Calculated properties

We ran rev-vdW-DF2 on MoO$_2$Br$_2$(ads) → MoO$_2$Br(ads) + Br(ads) on Mo(321) at a CH$_3$ precoverage of 7.2 nm⁻² (lateral cell area: 1.11 nm²) (remark: this method missed its lab check on clean surfaces' barriers; the layer rearranges into a higher form than its reference, and a lower one may exist; the search may have missed a lower arrangement of the layer; the clean surface's value is doubtful; further bonds break past the saddle) and found that its change in transition-state energy from the clean surface, with both energies relative to the gas is 3.40 eV.

We ran RPBE//rev-vdW-DF2 on Ru(acac)2(CO)$_2$* → Ru(acac)(CO)$_2$* + acac* (acac = acetylacetonate) on Ru(10-15) with a preadsorbed H layer of 8.9 per nm² (1.69 nm² cell, acac: acetylacetonate) (remark: the barrier may be too high, as the path starts above the reactants' lowest state; the clean surface was searched harder than the layer; DFT didn't follow the whole path; it binds differently on the clean surface; the clean surface's value is doubtful) and found that its change in transition-state energy from the clean surface, with both energies relative to the gas is 1.83 eV.

When the reaction H2O2* → 2 OH* on Rh(111) precovered with 1.9 (MeCp) per nm² (lateral cell area: 1.57 nm²) is calculated with rev-vdW-DF2 (remark: this method missed its lab check on clean surfaces' barriers; the clean surface's value is doubtful; the clean surface's cell may differ in width), the change in transition-state energy from the clean surface, with both energies relative to the gas is -0.07 eV.

We ran optB88-vdW//rev-vdW-DF2 on the reaction Si$_3$H$_8$* → SiH$_3$SiH$_2$SiH$_2$* + H* on Si-terminated MnP-type RhSi(011) (axes b < a < c) precovered with 8.8 Cl per nm² (lateral cell area: 1.58 nm²) (remark: the same calculation in rev-vdW-DF2 missed its lab check on clean surfaces' barriers; the barrier may be too low, as DFT didn't follow the whole path; the clean surface was searched harder than the layer) and found that its change in transition-state energy from the clean surface, with both energies relative to the gas is 0.36 eV.

We ran optB88-vdW//rev-vdW-DF2 on the reaction SiH3N(CH3)2* → SiH2N(CH3)2* + H* on Si-terminated Mo3Si(110) precovered with 7.4 Br per nm² (1.35 nm² cell) (remark: the same calculation in rev-vdW-DF2 missed its lab check on clean surfaces' barriers; getting through the layer probably has a higher barrier; it binds differently on the clean surface) and found that its change in transition-state energy from the clean surface, with both energies relative to the gas is 2.61 eV.

We ran RPBE//rev-vdW-DF2 on the splitting of Ni(CO)$_4$* into Ni(CO)$_3$* and CO* on the silicon-terminated (111) face of NiSi$_2$ already carrying 15.6 adsorbed nickel atoms per square nanometer (lateral cell area: 1.15 nm²) (remark: the saddle is mainly another motion than the bond's breaking; it binds differently on the clean surface) and found that its change in transition-state energy from the clean surface, with both energies relative to the gas is -0.95 eV.

When H$_2$* dissociation to 2 H* on IrAl(110) (Al/Ir termination, 11.7 H/nm² precoverage) (lateral cell area: 1.02 nm²) is calculated with r²SCAN+rVV10//rev-vdW-DF2 (remark: the same calculation in rev-vdW-DF2 missed its lab check on clean surfaces' barriers; the clean surface's value is doubtful; it binds differently on the clean surface), the change in transition-state energy from the clean surface, with both energies relative to the gas is 0.89 eV.

When the reaction Ir(EtCp)(CO)2* → Ir(cyclo[C(CHCH3)CHCHCHCH])(CO)2* + H* on Ir(111) precovered with 5.6 CO per nm² (1.61 nm² cell) is calculated with optB88-vdW//rev-vdW-DF2 (remark: the same calculation in rev-vdW-DF2 missed its lab check on clean surfaces' barriers; it binds differently on the clean surface), the change in transition-state energy from the clean surface, with both energies relative to the gas is 1.12 eV.